DFT results

formula; system; theory; remark; breaking Mo-I bond distance at the TS [Å]; magnitude of the TS imaginary frequency with the slab atoms held fixed [cm⁻¹]; q_ads(TS), net Bader charge [e]; ΔZPE‡ (forward) [eV]
MoI4(ads) → MoI3(ads) + I(ads) on Mo(110) at a B precoverage of 23.2 nm⁻²; in-plane cell area 1.12 nm²; rev-vdW-DF2; the saddle is mainly another motion than the bond's breaking; 2.91; 18; 0.37; 0.00